Computed values

Compound, Symmetry, Case, Functional, Result
tetragonal MgPdCuAu, "I-4m2, #119", -, r²SCAN, energy of formation -0.41 eV per atom
La2ScBC3, P4/mmm, -, r²SCAN, net moment 0.00 μB per atom
orthorhombic Ca3Zn4Si2, "Imm2, #44", -, r²SCAN, energy of formation -0.39 eV per atom
BeCrCl4, P42/mcm, "double counting: following, kelvin: 600", "PBEsol+DMFT at 600 K, paramagnetic", gap of the paramagnet by DMFT 1.9 eV; paramagnet's largest lasting local moment along one axis by DMFT 4.0 μB; largest instantaneous local moment along one axis by DMFT 4.04 μB